Q: What does HSE06 on r2SCAN geometries give for an O atom (bonded to 1 Ga and 2 Zn; 3.26 Å from the defect) at an O vacancy (charge 0; the missing O was bonded to 1 Ga and 2 Zn; nearest metals Ga at 1.5 Å, Zn at 1.7 Å, Zn at 2.8 Å, In at 3.1 Å and Ga at 3.6 Å) in amorphous InGaZnO4 of low density (4.75 g/cm³) (remark: such values missed their lab check; a learned potential made the glass)?
A: The quadrupole coupling C_Q of ¹⁷O is 4.86 MHz.